Calculated properties

the gas-phase ligand exchange InH(CH3)2 + AlH3 → InH2(CH3) + AlH2(CH3) by collision theory for hard spheres 5 Å across (remark: not checked against measurements; no saddle was found, and the real rate may be far lower) -> base-10 logarithm of an upper limit to the limiting high-pressure rate constant k_∞ in cm³ molecule⁻¹ s⁻¹ at 100 °C -9.4, base-10 logarithm of an upper limit to the limiting high-pressure rate constant k_∞ in cm³ molecule⁻¹ s⁻¹ at 200 °C -9.3, base-10 logarithm of an upper limit to the limiting high-pressure rate constant k_∞ in cm³ molecule⁻¹ s⁻¹ at 300 °C -9.3, base-10 logarithm of an upper limit to the limiting high-pressure rate constant k_∞ in cm³ molecule⁻¹ s⁻¹ at 400 °C -9.2